Calculated properties

Task: estimate the r²SCAN+rVV10 result for a ferroelectric o-phase (Pca21) Hf0.5Zr0.5O2 (111) layer between two grounded Ru (0001) contacts (6 cation planes thick, ordered alloy, hcp Ru strained to fit the film, abrupt single-domain model, polarization counted from cubic fluorite, with Mo in place of the metal of the electrode's first plane at its top interface) (remark: not checked against measurements; such voltages were far off in lab checks, mostly with the wrong sign).
Answer: V_built-in (top-electrode minus bottom-electrode electron barrier, zero electric displacement) -0.62 V